Computed values

formula & symmetry & method & compression modulus [GPa] \\
\hline
Heusler Ru2TiAl & Fm-3m & r2SCAN & 226 \\
Zr6Re6AlSi5 & P-62c & r2SCAN & 213 \\
In₂Pt₃ & P6₃/mmc, #194 & r2SCAN & 145 \\
Bi₄Ni₃Sc₆ & P4̄m2, #115 & r2SCAN+rVV10 & 88 \\
RhHf₂Li & Fm3̄m, #225 & PBEsol & 133 \\
Ca2Hf3O8 & C2/m & r2SCAN & 126 \\
ScMn2SiC & Cmcm & r2SCAN & 156 \\
tellurium trioxide (TeO₃) & Cmcm, #63 & r2SCAN+rVV10 & 120 \\